Simulation summary

CuLuBaTe2Se (#63)
functional: r²SCAN+rVV10
hole effective mass along a: 0.27 mₑ
b-axis hole effective mass: 0.73 mₑ
c-axis hole effective mass: 1.2 mₑ

K2Rb2CsP4 (#12)
functional: r²SCAN+rVV10
hole eff. mass (5° from c): 1.0 mₑ
b-axis hole effective mass: 2.2 mₑ
hole effective mass at 5° from the normal to the bc plane: 5.5 mₑ

Mn4SiO7TeBr2 (#11)
functional: r²SCAN+U+rVV10
m_h* (4° from a): 5.6 mₑ
b-axis hole effective mass: 9.1 mₑ
hole effective mass at 4° from the c* axis: 35 mₑ

C4H8Cl3MnN (Cmc21)
functional: r²SCAN+rVV10
hole effective mass along a: 1.8 mₑ
c-axis hole effective mass: 12 mₑ

MoNa2F5 (#15)
functional: r²SCAN+U
c-axis hole effective mass: 7.1 mₑ
b-axis hole effective mass: 45 mₑ

GeS3H2 (#44)
functional: r²SCAN+rVV10
hole effective mass along a: 0.45 mₑ
b-axis hole effective mass: 2.6 mₑ
c-axis hole effective mass: 4.7 mₑ

TlBi2PuO8 (C2/m)
functional: DFT (r2SCAN)
b-axis hole effective mass: 0.80 mₑ
hole effective mass at 9° from the c* axis: 1.2 mₑ
m_h* (9° from a): 4.4 mₑ

In2YNa3O6 (#12)
functional: DFT (r2SCAN)
hole effective mass along a: 3.0 mₑ
b-axis hole effective mass: 3.5 mₑ
effective mass of holes along c*: 21 mₑ

C12H10HgSe2 (#14)
functional: r²SCAN+rVV10
c-axis hole effective mass: 1.1 mₑ
b-axis hole effective mass: 1.4 mₑ
m_h* normal to the bc plane: 26 mₑ

Mo2RuSe4 (#2)
functional: DFT (r2SCAN)
hole eff. mass (24° from c): 0.60 mₑ
effective hole mass 30° away from the [1−11] direction: 1.1 mₑ
effective hole mass 12° away from the [110] direction: 3.4 mₑ

PtRaH6 (#166)
functional: DFT (r2SCAN)
m* of holes parallel to the (001) plane: 1.8 mₑ
c-axis hole effective mass: 0.93 mₑ

Rb2NaZn2H5C4O14 (P21/c)
functional: r²SCAN+rVV10
hole effective mass at 4° from the c* axis: 6.0 mₑ
m_h* (4° from a): 24 mₑ
b-axis hole effective mass: 36 mₑ

PaMg2Li3Se6 (#12)
functional: DFT (r2SCAN)
b-axis hole effective mass: 0.53 mₑ
effective hole mass 12° away from the [101] direction: 0.76 mₑ
effective hole mass 13° away from the [10−1] direction: 3.6 mₑ

UCuPb2S5 (#36)
functional: DFT (r2SCAN)
c-axis hole effective mass: 0.89 mₑ
hole effective mass along a: 0.94 mₑ
b-axis hole effective mass: 33 mₑ

Np2Tl3LiTe6 (#12)
functional: r²SCAN+rVV10
effective mass of holes along c*: 0.58 mₑ
hole effective mass along a: 1.6 mₑ
b-axis hole effective mass: 1.6 mₑ

NpAuCl6 (#2)
functional: r²SCAN+rVV10
effective hole mass 19° away from the [110] direction: 2.7 mₑ
effective mass of holes at 16° to the b-axis: 11 mₑ
effective mass of holes along c*: 49 mₑ

molybdenum tetrafluoride (MoF4) (#136)
functional: r²SCAN+U+rVV10
c-axis hole effective mass: 22 mₑ

Zr2ON2 (#1)
functional: DFT (r2SCAN)
hole mass 39° off the (010) normal: 0.95 mₑ
hole effective mass at 23° from the c* axis: 2.0 mₑ
m_h* (39° from a): 5.0 mₑ

Co5Nb4Sb5 (#82)
functional: DFT (r2SCAN)
m* of holes parallel to the (001) plane: 4.1 mₑ
c-axis hole effective mass: 1.8 mₑ

CdHg2K3F9 (#164)
functional: DFT (r2SCAN)
m* of holes parallel to the (001) plane: 0.99 mₑ
c-axis hole effective mass: 1.1 mₑ

VTiI6 (#162)
functional: r²SCAN+U+rVV10
m* of holes parallel to the (001) plane: 14 mₑ
c-axis hole effective mass: 0.73 mₑ

TlRb2F3 (#12)
functional: DFT (r2SCAN)
m_h* (4° from a): 2.8 mₑ
b-axis hole effective mass: 3.2 mₑ
hole effective mass at 4° from the c* axis: 28 mₑ

ULiRbBr5 (#15)
functional: r²SCAN+U
c-axis hole effective mass: 8.5 mₑ

Bi4Ni4Zr2Hf (#121)
functional: DFT (r2SCAN)
m* of holes parallel to the (001) plane: 0.49 mₑ
c-axis hole effective mass: 17 mₑ